DFT results

formula	symmetry	case	method	remark	result
the gas-phase abstraction Nb(CH3O)5 + NH2 → Nb(CH3O)4(HCHO) + NH3	-	-	transition-state theory with Eckart tunneling on r2SCAN-D4//ωB97X-D3(BJ)	not checked against measurements; overstated, as the saddle lies below the reactants	log10 of the rate constant in cm³ molecule⁻¹ s⁻¹ (100 °C, high-pressure limit) -9.4; log10 of the rate constant in cm³ molecule⁻¹ s⁻¹ (200 °C, high-pressure limit) -10.0; log10 of the rate constant in cm³ molecule⁻¹ s⁻¹ (300 °C, high-pressure limit) -10.6; log10 of the rate constant in cm³ molecule⁻¹ s⁻¹ (400 °C, high-pressure limit) -11.0
•N=Si2 center near the Si3N4 interface with polar Al0.25Ga0.75N surfaces	-	4.8 Å into the amorphous Si3N4 from interface 2, the N face, (000-1), of Al0.25Ga0.75N against Si3N4, total charge 0, reaction: N-H + H′2 → N-H′ + HH′	HSE	one path at one site in one model; more than one step, with one saddle converged; HSE06 and r2SCAN have different tops; not checked against measurements	energy of the transition state relative to the neutral passivated site alone and H2 in the gas 1.63 eV
(100) surface of β-ZrF4 with one ZrF4 unit added	-	reaction Zr* + 4 F* + 2 NH3(g) → ZrF2(NH2)2(g) + 2 HF(g) at the added Zr atom (originally bonded to 6 F), simulation cell with a 1.54 nm² cross-section parallel to the surface	rev-vdW-DF2//r2SCAN+rVV10	r2SCAN+rVV10 missed its lab check on which materials etch	overall reaction energy per atom removed 3.80 eV
α-quartz SiO2(10-10) with 7.6 vicinal silanols per nm², after replacing 7.6 OH per nm² by F	-	reaction OH(surface) + 1/2 F2(g) → F(surface) + 1/2 O2(g) + 1/2 H2(g), simulation cell with a 1.31 nm² cross-section parallel to the surface	rev-vdW-DF2//r2SCAN+rVV10	not checked against measurements	mean reaction energy (from zero up to this coverage) -0.48 eV
clean Pt(111)	-	surface Pt atom (bonded to H and 9 Pt; level with the adsorbate-free surface's top heavy atom; one of 3 alike) beside the adsorbed product of the step SiH4 → SiH3* + H*, areal coverage of 0.94 per square nanometer	r2SCAN+rVV10	the program warned about the relaxation's electronic state; the product may have lower forms	bond length Pt-H 1.87 Å; shortest bond length Pt-Pt 2.74 Å; longest bond length Pt-Pt 2.85 Å
Al3Nb	I4/mmm	vacancy–nitrogen complex (V_Al–N_i), Al vacancy on the 4d site, D0_22 structure	PBEsol + defect scattering theory	not checked against measurements; only the initial slope, as a whole at.% may add far less	residual resistivity in the dilute limit (averaged over directions) 212 μΩ cm per at.%
CoAl	Pm-3m	unsupported Ø 1.47 nm nanowire with [111] axial orientation, made, 74 atoms/cell, cell formula Al37Co37	GGA-PBEsol	functionals differ widely on its moments	largest atomic magnetic moment 0.47 μB; lowest atomic magnetic moment (negative if opposed to the largest) -0.03 μB; net sum of the atomic magnetic moments (per 74-atom cell) 7.77 μB
wurtzite GaN	P63mc	As on N's site next to Li on Ga's site, charge -1, spin 1/2, about C3v symmetry, nucleus: Li with 3 N at 1.96 Å, 1 As at 2.39 Å and 3 Ga at 2.64 Å, part of the defect, 2.39 Å from the atom with the most spin	DD-PBE0 on HSE06 geometries	-	isotropic ⁷Li hyperfine coupling a -3.15 MHz; axial ⁷Li hyperfine coupling b (A∥ = a + 2b) 1.98 MHz; quadrupole coupling eQVzz/h of ⁷Li -0.39 MHz; net spin on the atom (in its Voronoi cell) 0.041 electrons
InGaZnO4	P2/m	fluorine–fluorine complex (F_i–F_i), ordered cations, spin moment of 1 μB in the -1 charge state and 0 μB in the -2 charge state, with the -2 state in a metastable geometry	HISS	one charge is never the lowest (negative U); such values missed their lab check	emission width at 0 K (hole capture at charge -2) 0.50 eV
In-Ga-Zn oxide (amorphous, 2:3:1 metal atomic ratio)	-	H atom (neighbours Ga at 1.51 Å (which has 3 O); nearest O at 2.34 and 2.48 Å) at an O vacancy holding one H (charge -1; as H on metal; the missing O was bonded to 2 In and 2 Ga; nearest metals In at 1.6 Å, In at 2.1 Å, Ga at 2.2 Å, Ga at 2.3 Å and Zn at 3.4 Å)	r²SCAN	such values missed their lab check, which had only other elements; a learned potential made the glass; metals trap two of the electrons, and in HSE06 such forms are almost never as stable as charge +1	quadrupole coupling C_Q of ²H 0.088 MHz; field-gradient asymmetry η 0.03
gas-phase ligand-exchange reaction V(N(CH3)2)4 + Si2H6 → VH(N(CH3)2)3 + CH3N(CH3)SiH2SiH3	-	-	transition-state theory with Eckart tunneling on PBE0-D3(BJ)//ωB97X-D3(BJ)	not checked against measurements	log10 of the rate constant in cm³ molecule⁻¹ s⁻¹ (100 °C, high-pressure limit) -22.0; log10 of the rate constant in cm³ molecule⁻¹ s⁻¹ (200 °C, high-pressure limit) -20.6; log10 of the rate constant in cm³ molecule⁻¹ s⁻¹ (300 °C, high-pressure limit) -19.7; log10 of the rate constant in cm³ molecule⁻¹ s⁻¹ (400 °C, high-pressure limit) -19.0
H2 on N(CH3)2-covered, Al-terminated Al3Ti(110) (N(CH3)2 coverage 3.6 nm⁻²)	-	1.4 nm² of surface per periodic cell	RPBE//rev-vdW-DF2	the same calculation in rev-vdW-DF2 missed its lab check on clean surfaces	adsorption energy (negative if bound) 0.01 eV; change in adsorption energy from the clean surface (positive if weaker) 0.00 eV
Ni3Sn4	C2/m	-	HSE	not checked against measurements	Fermi surface area summed over both spins 21.9 Å⁻²; mean Fermi velocity 9.02 ×10⁵ m/s; density of states at the Fermi level 0.287 states/(eV atom)
bilayer of a-Al2O3 on top of a-SiO2	-	O atom (bonded to 1 Si at 1.68 Å and 2 Al at 1.89 to 1.97 Å; 2.3 Å from the defect's centre; 0.6 Å into the amorphous SiO2 from the interface) at an O vacancy with added H (charge -1; 1.4 Å into the amorphous Al2O3 from the interface) in a stack	HSE06 ΔSCF	atoms' shifts narrowly missed their lab check; one small model of the interface; includes a wider rearrangement of the stack; includes this model's interface dipole	core-level O 1s binding-energy shift (relative to the mean line inside the amorphous Al2O3 without the defect) 0.61 eV
protolytic elimination of HBr from Sc(OH)2Br + H2O to form Sc(OH)3 in the gas phase	-	-	collision-limit rate theory on r2SCAN-D4//ωB97X-D3(BJ)	the same calculation in ωB97M-V missed its lab check on rates; no saddle was found, and the real rate may be far lower; a structure keeps a stray imaginary mode	log10 of an upper bound on the rate constant in cm³ molecule⁻¹ s⁻¹ (100 °C, high-pressure limit) -17.2; log10 of an upper bound on the rate constant in cm³ molecule⁻¹ s⁻¹ (200 °C, high-pressure limit) -15.5; log10 of an upper bound on the rate constant in cm³ molecule⁻¹ s⁻¹ (300 °C, high-pressure limit) -14.4; log10 of an upper bound on the rate constant in cm³ molecule⁻¹ s⁻¹ (400 °C, high-pressure limit) -13.6
hydroxylated α-Al2O3(0001), with 15.3 bridging OH per nm²	-	reaction O-H* + O-Ta(NtBu)(NEt2)2* → (O)2Ta(NtBu)(NEt2)* + HNEt2 (later ligand exchange; following O-H* + Ta(NtBu)(NEt2)3 → O-Ta(NtBu)(NEt2)2* + HNEt2; the grafted Ta is bonded to one O and two OH of the surface), 1.37 nm² cell	r2SCAN+rVV10	-	zero-point correction to the activation barrier (from the start of the path) -0.09 eV; zero-point correction to the reaction energy (to the separated products) -0.01 eV
S in place of one Ti atom 1.1 Å below the Si/Ti-terminated Ti5Si3(0001) surface	-	S relaxes off the site	BEEF-vdW on rescaled rev-vdW-DF2 geometries	the same calculation in rev-vdW-DF2 missed its lab check on pure metals; metastable, as the impurity lies over 1 eV lower away from the site	substitution energy (S taken from gaseous H2S minus H2, Ti returned to solid Ti) 2.62 eV; segregation energy (from the like site 3.8 Å deep, negative if this site is favored) -0.02 eV
rock-salt PbSe	Fm-3m	Hf on Pb's site	HSE	-	distance from the Hf atom to its nearest neighbour, Se (charge +2) 2.70 Å; displacement of the Hf atom from the lattice site (charge +2) 0.01 Å
the aqueous cleavage of the Si-O bond of Si(OH)3-OH by OH⁻	-	6 further explicit waters, etchant at 1 mol/L, associative path	ωB97M-V/C-PCM//B3LYP-D4	this method missed its lab check; the change with temperature is unreliable	log10 of the Eyring rate per bond in s⁻¹ (80 °C, 1 mol/L of etchant) 4.7
tungsten on the gallium site with added fluorine near the interface of a-HfO2 on a-InGaZnO4	-	1.4 angstroms inside the InGaZnO4 (amorphous) from interface 1	HISS	one site in one model; shallow levels aren't counted; includes a wider rearrangement of the stack	stable charge with the Fermi level at the VBM of amorphous InGaZnO4 2 e; stable charge with the Fermi level at the CBM of amorphous InGaZnO4 1 e
shorted Hf0.5Zr0.5O2-based FeCAP (Pca21 phase, (111) orientation) with Ir(111) electrodes	-	6 cation planes thick, ordered alloy, fcc Ir strained to fit the film, abrupt single-domain model, polarization counted from cubic fluorite, with 1 O removed for each outermost cation at its top interface, polarized toward the top interface	LDA on r2SCAN+rVV10 geometries	not checked against measurements; includes any change in the interface's reconstruction	energy change from the stoichiometric interface (relative to O2 at 0 K, uncorrected) 3.97 eV per O removed
planar-constrained hexagonal h-ZnS with 50% of the cations replaced by Mg	-	σ = 0, single SQS configuration, Zn24Mg24S48	HSE06 on r2SCAN+rVV10 geometries	not checked against measurements	energy relative to the wurtzite phase 205.1 meV per formula unit
TaSi2	P6222	Ca on Si's site	PBEsol on r2SCAN geometries	not checked against measurements	solution energy (against bulk Ca and bulk Si) 3.60 eV
Ni2AuSn4	R-3m	(10-11)-oriented single crystal, current in the (10-11) plane at 90° to [-12-10], completely diffuse boundary scattering at the surfaces	r2SCAN + a Boltzmann size-effect model	not checked against measurements; its bulk resistivity comes from a calculation that missed its lab check	thin-film resistivity at 295 K (5 nm thick) 52.8 μΩ cm; thin-film resistivity at 295 K (10 nm thick) 36.2 μΩ cm; thin-film resistivity at 295 K (20 nm thick) 27.0 μΩ cm
third transition state in the aqueous cleavage of the Si-N bond of Si(OH)3-NHSiH3 (a cluster model of silicon nitride) by F⁻	-	6 further explicit waters, etchant at 1 mol/L, associative path; at this point: H transfer	B3LYP-D4/C-PCM	-	Si-N distance (bond to the leaving group) 2.029 Å; magnitude of the imaginary frequency 525 cm-1
MFM capacitor of o-phase (Pca21) Hf0.5Zr0.5O2 (001) with its ZrN(001) top and bottom electrodes shorted	-	8 cation planes thick, ordered alloy, rock-salt ZrN strained to fit the film, abrupt single-domain model, polarization counted from cubic fluorite, polarized from bottom to top, with one O moved from the film's outermost layer into the electrode at the top interface, one per 53 Å², neutral cell	PBEsol on r2SCAN+rVV10 geometries	the same calculation in r2SCAN+rVV10 missed its lab check	energy to move that O into the electrode 3.14 eV
TaB2	P6/mmm	Cl migration by the interstitial mechanism, in the fastest direction, nearly isotropic	r2SCAN+rVV10 + harmonic transition-state theory on rescaled r2SCAN geometries and vibrations	not checked against measurements; the real crystal is probably full of vacancies, unlike this ideal one; the small cell strains the interstitial, raising its energy; the small cell strains the saddle, raising its energy; most of the impurity would be trapped at vacancies, so a measured diffusivity would be lower	log10 of the diffusivity in m²/s (100 °C) -19.2; log10 of the diffusivity in m²/s (400 °C) -13.7; log10 of the diffusivity in m²/s (800 °C) -11.2; activation energy of diffusion (Arrhenius slope at 400 °C) 0.91 eV; log10 of the diffusion prefactor D0 in m²/s (400 °C) -6.9
Ge(100)-(2×1):H with H–Ge–Ge–H dimers	-	C atom (in C4H10AlO; bonded to H, O and 2 C) of the adsorbed product of the step Ge-H* + AlMe2(OiPr) → Ge-AlMe(OiPr)* + CH4, areal coverage of 0.78 per square nanometer	PBEsol ΔSCF on r2SCAN+rVV10 geometries	its lab check passed, but had no case like this; the product may have lower forms	core-level C 1s binding energy (from the vacuum level of the adsorbate-free surface, calibrated to one measured line) 290.84 eV
HfO2	Pca2_1	vacancy–yttrium complex (VO–YHf), charge +2, spin 1/2, on the O site with 3 Hf at a mean 2.10 Å, about C1 symmetry, nucleus: Y with 7 O at 2.17 to 2.82 Å, part of the defect, 2.34 Å from the atom with the most spin	r2SCAN on HSE06 geometries	the electron may be partly the host's own	net spin on the atom (in its Voronoi cell) -0.002 electrons
the second transition state in the aqueous cleavage of the Si-H bond of Si(GeH3)3-H (a cluster model of SiGe) by water (helped by NH3)	-	3 further explicit waters, etchant at 1 mol/L, associative path; at this point: Si-H breaks and H transfer	B3LYP-D4/C-PCM	-	Si-H distance (bond to the leaving group) 1.943 Å; magnitude of the imaginary frequency 1143 cm-1
Nb	Im-3m	interstitial rhodium diffusion	RPBE on r2SCAN geometries	not checked against measurements; activation energies built on it missed their lab check	migration barrier (in all three dimensions) 0.11 eV
overlayer of Al2O3 on (001)-oriented In0.5Ga0.5As terminated by arsenic atoms	-	Ga atom (bonded to 1 O at 1.81 Å and 3 As at 2.55 to 2.65 Å; bonded to the added O; 2.0 Å into the In0.5Ga0.5As from the interface) at an As dangling bond (backed by one Al, one Ga and one In) with O in place of the As (charge 0; 0.7 Å into the In0.5Ga0.5As from the interface) in a stack	PBEsol ΔSCF on HSE06 geometries	atoms' shifts narrowly missed their lab check; one small model of the interface; the alloy is an ordered stand-in	core-level Ga 2p binding-energy shift (relative to the same atom without the defect) -0.08 eV; initial-state part of the Ga 2p shift (relative to the same atom without the defect) -0.37 eV; final-state (screening) part of the Ga 2p shift (relative to the same atom without the defect) 0.29 eV